DFT results

With r2SCAN+rVV10, we obtain for MoF6 adsorbed on a full inhibitor layer of 3-hexyne (bound by hexyne → C6H9* + ½ H2; 3.4 per nm²) on bare W(110) (1.48 nm² cell) (remark: the adsorbed precursor is ionized, so this holds only at about one per cell) a smallest separation between an F atom of the molecule and an H atom of an inhibitor of 2.32 angstrom, a vertical distance of the precursor's Mo above the undisturbed layer's highest heavy atom of 2.3 angstrom and a net Bader charge on the adsorbed molecule of -0.71 e. Calculations on WF6 adsorbed on a full inhibitor layer of (dimethylamino)trimethylsilane (bound by SiMe3(NMe2) + H* → SiC3H9* + C2H7N; 2.8 per nm²) on a-SiO2 slab with 4.1 surface OH per nm² (1.45 nm² surface unit cell) with r2SCAN+rVV10 (remark: one patch of a glass that a learned potential made; the slab has a lower form) yield a smallest separation between an F atom of the molecule and an H atom of an inhibitor of 2.63 angstrom, a vertical distance of the precursor's W above the undisturbed layer's highest heavy atom of 1.2 angstrom and a net Bader charge on the adsorbed molecule of -0.04 e.